First-principles data

[PBEsol on HSE06 geometries] HfZrO4 (Pc), Rh on Hf's site, polar orthorhombic phase, Hf and Zr in alternate (001) planes, charge +1, spin 1, about C1 symmetry, nucleus: Zr with 7 O at 2.03 to 2.33 Å, 3.4 Å from the atom with the most spin: spin-up minus spin-down electron count in the atom's Voronoi cell = 0.003 electrons
[ωB97M-V//ωB97X-D3(BJ)] gas-phase dipolar dissociation InCl2(NiPr2) + e⁻ → InCl2⁻ + NiPr2⁺ (rearranged) + e⁻ (remark: not checked against measurements): minimum energy thermochemically required for the reaction at 0 K = 3.74 eV
[rev-vdW-DF2] SiH2Cl2(ads) → SiHCl2(ads) + H(ads) on WSi2(112) (tetragonal, Si termination, O precoverage 12.9 nm⁻²), lateral cell area: 1.24 nm² (remark: the barrier may be too high, as the path starts above the reactants' lowest state; the surface itself rearranges; the layer rearranges into a higher form than its reference, and a lower one may exist; may include a further rebuilding of the surface): Si-H bond length in the transition state (breaking bond) = 1.66 Å, TS imaginary mode frequency with a frozen slab (absolute value) = 174 1/cm, net Bader charge of the adsorbate at the transition state = -0.27 e, E_ZPE(TS) − E_ZPE(IS) = -0.05 eV
[DD-RSH-CAM] Al2SbAs (P-4m2), Cu incorporated on the Al sublattice (Cu_Al), chemically ordered alloy (remark: this method missed its lab check): most positive stable charge = 0.00 e, minimum stable charge state = -2 e
[HSE06] hexagonal La2O3 (P-3m1), Co incorporated on the La sublattice (Co_La), charge -1, spin 3/2, about C3v symmetry, nucleus: La with 7 O at 2.37 to 2.84 Å, 3.92 Å from the atom with the most spin, mean of 6 alike: spin-up minus spin-down electron count in the atom's Voronoi cell = 0.003 electrons, d contribution to the site's PAW-sphere spin magnetisation = 0.001 electrons, f-projected spin magnetization within the atom's PAW sphere = 0.001 electrons
[r2SCAN on PBEsol geometries] Ir (Fm-3m), random substitution of iridium by copper, N_defects/N_sites = 12.0/100: N(E_F) = 0.89 states/(eV atom)
[harmonic transition-state theory on optB88-vdW//rev-vdW-DF2] the reaction Al(CH3)3* → Al(CH3)2* + CH3* on Rh(211) precovered with 5.6 Cl per nm², 1.07 nm² cell (remark: the same calculation in rev-vdW-DF2 missed its lab check on clean surfaces' barriers; the saddle has no imaginary mode on a rigid slab; the layer rearranges into a higher form than its reference, and a lower one may exist; may be too fast, as any rise to the separated fragments isn't counted): log10 of the reactive sticking probability at 300 °C, assuming no blocking by the layer = 0.0
[DD-RSH-CAM] tetragonal PbTiO3 (P4mm), interstitial Li: closest lithium–oxygen distance, charge state +1 = 1.92 Å
[r2SCAN+rVV10] Ta3N5 (amorphous), one H2 molecule, at one cell's bottleneck, in a ring of 4 Ta and 4 N atoms, centred 1.98 Å from the nearest atom of the undisturbed glass, closest contact H to N 1.89 Å (remark: a learned potential made the glass; for the intact gas, which may also react with the glass): jump length across the barrier = 2.3 Å, maximum host-atom displacement between the endpoints of the migration step = 0.5 Å, single-jump E_a from the less stable side (coarser settings) = 0.51 eV, diffusion barrier of that individual hop from its more stable site, with coarser settings = 0.91 eV
[transition-state theory on r2SCAN+rVV10] a single Ru adatom on Pt(111) under 3% of biaxial compression (remark: not checked against measurements; only a scale, as the barrier is under 3 kT): hopping rate per path in the easiest direction at 400 °C = 2.2e+11 s⁻¹
[r2SCAN ΔSCF on r2SCAN+rVV10 geometries] hydrogen-passivated Si0.5Ge0.5(100)-2×1 surface (one H on each dimer atom), In atom (in Cl3In; bonded to 3 Cl, and to Ge of the surface) of reacted InCl3 (inserted into a surface Ge-Si bond), surface coverage 0.82 nm⁻² (remark: not checked against measurements; one random arrangement of the alloy; other products may be lower): In 3d5/2 BE shift from In with 3 bonded Cl neighbors in InCl3 vapor = -3.70 eV, initial-state contribution to the indium 3d5/2 chemical shift from indium with 3 bonded chlorine neighbours in InCl3 vapour = -1.58 eV, In 3d5/2 BE shift due to final-state effects, referenced to In with 3 bonded Cl neighbors in InCl3 vapor = -2.12 eV
[HSE06-D3(BJ)//r2SCAN+rVV10] hydroxylated bixbyite Y2O3(111), with 3.1 bridging OH per nm², reaction O-H* + AlMe3 → O-AlMe2* + CH4 (first ligand exchange), 1.94 nm² cell (remark: not checked against measurements): reactant adsorption energy (negative if bound) = -2.93 eV, reaction energy with both reactants and products at infinite separation = -2.08 eV, reaction energy for the lowest-energy site found, between separated reactants and separated products = -2.90 eV, energy of the adsorbed products relative to the separated reactants, before desorption = -2.30 eV, product desorption energy = 0.22 eV
[PBEsol] non-polar orthorhombic (Pbcn) HfO2 with Y on 12.5% of the cation sites and W on 6.25% of the cation sites, stress-free, one quasi-random Hf26Y4W2O64 cell (remark: not checked against measurements): min(a_pc, b_pc, c_pc) = 4.945 Å, intermediate pseudocubic lattice parameter = 5.215 Å, largest of the three pseudocubic cell lengths = 5.728 Å
[optB88-vdW//rev-vdW-DF2] dissociation of adsorbed SiH3CH3 into SiH2CH3* and H* on Si-terminated NbSi2(10-12) bearing 7.8 CH3 per nm², lateral cell area: 1.53 nm² (remark: not checked against measurements; the surface itself rearranges; the layer rearranges into a higher form than its reference, and a lower one may exist; an adsorbed state may be short-lived; may include a further rebuilding of the surface): ΔE_r (each adsorbed species calculated separately) = 0.09 eV
[HSE06 ΔSCF on r2SCAN+rVV10 geometries] monoclinic HfO2(-111) hydroxylated to 2.3 bridged and 2.3 terminal OH groups/nm², Sn atom (bonded to 4 N, and to O of the surface) of intact adsorbed Sn(NMe2)4, surface coverage 0.76 nm⁻² (remark: its lab check passed, but had no case like this; its calibration, in a metal, may not carry over; at best metastable, as a reacted form is lower): Sn 3d5/2 core-level binding energy (CLBE, from the surface's pre-adsorption vacuum level, aligned to one measured peak) = 491.38 eV
[ωB97M-V//r2SCAN+rVV10] N adatom on a bare InAs(110) slab, coverage of 0.64 nm⁻² (remark: the same calculation in r2SCAN+rVV10 missed its lab check; a bond of the surface opens): E_ads (negative for stable adsorption) = -2.65 eV, adsorption energy relative to ½ N2 = 2.36 eV
[binary-encounter-Bethe (BEB) theory on G0W0 levels//ωB97X-D3(BJ)] gaseous SbH2(OSiMe3), name: dihydrido(trimethylsiloxo)antimony (remark: not checked against measurements): total ionization cross section at an incident electron energy of 10 eV = 0.0517 Å², total ionization cross section at an incident electron energy of 12 eV = 0.818 Å², total ionization cross section at an incident electron energy of 15 eV = 3.08 Å², total ionization cross section at an incident electron energy of 20 eV = 7.93 Å², total ionization cross section at an incident electron energy of 30 eV = 14.5 Å², total ionization cross section at an incident electron energy of 50 eV = 19.3 Å²
[r2SCAN+rVV10] (2×2)-O/Ru(0001), 0.25 ML in hcp hollow sites, band of the skeletal bend at CH bonded to two C and Pt (mixed with the skeletal bend at C bonded to three C and Pt; the lower in wavenumber of 2 such; one mode per cell) at the reacting site after the step Pt(MeCp)Me3 → Pt(MeCp)Me2* + Me*, A_cell = 1.0 nm² (remark: such values missed their lab check in r2SCAN+rVV10; the product may have lower forms): harmonic vibrational frequency = 305 1/cm, vibrational wavenumber in the harmonic approximation with hydrogen exchanged for deuterium = 274 1/cm
[LDA] bilayer of BiTeCl (Te-Bi-Cl from the bottom) on BiTeCl (Cl-Bi-Te from the bottom) midway between AcB CbA and AcB AcB stacking, site order: bottom to top, uppercase = anion (remark: not checked against measurements): E_rel (reference: AcB CbA stacking) = 13.96 meV per unit cell, vertical separation between the closest atomic planes of neighboring layers = 3.169 Å
[r2SCAN+rVV10] α-cristobalite SiO2(101) slab bearing 4.9 single silanols (≡Si-OH) per square nanometer of surface, gain peak (mostly the antisymmetric C-H stretch of CH3 bonded to Hf) in the infrared difference spectrum (after less before, reacting groups only, field normal to the surface, 20 cm-1 line width) of the step O-H* + HfCp2Me2 → O-Hf(C5H5)2Me* + CH4, A_cell = 1.6 nm² (remark: not checked against measurements; the product may have lower forms): integrated absorption intensity A gained per cell, as for one IR line of equal height = 11 km/mol
[rev-vdW-DF2] Mo(100) with one Mo atom 1.4 Å below the surface replaced by Ni (remark: this method missed its lab check on pure metals; reference state: run without spin, though it may be magnetic): impurity segregation energy, E(this site) − E(same site type 4.6 Å deep) = -0.38 eV
[PBEsol] w-ZnO:Ca with Ca at 25% of cation sites, (0001) film under -2% biaxial strain, one quasirandom Zn36Ca12O48 supercell, lowest of the unconstrained polarization-reversal paths found, 48 f.u. reversed (remark: not checked against measurements): activation barrier for ferroelectric switching = 44.5 meV per formula unit
[LC-ωPBE-D3(BJ)/SMD//B3LYP-D4] gallium silicate model compound SiF3-OGa(OH)2(H2O) undergoing Si–O cleavage by HF in aqueous medium, 3 additional explicit water molecules, 1 M etchant, associative mechanism (remark: this method missed its lab check; the change with temperature is unreliable; the metal has fewer neighbors than in many solids, so may react far more easily than its film; the metal may hold too few waters; forms with a further bridge, which can be much lower, were left out): log10(k_Eyring/s⁻¹) per bond at 80 °C with 1 mol/L etchant = 7.2
[HSE06] near-interface Ge dangling bond backed by three Ge, SiO2 on Ge(001), 0.7 Å into the Ge from interface 1, total charge 0, reaction: Ge• + HF → Ge-F + H (remark: one path at one site in one model; an end point may not be fully relaxed; not checked against measurements): reaction energy at infinite separation of reactants and products = 1.42 eV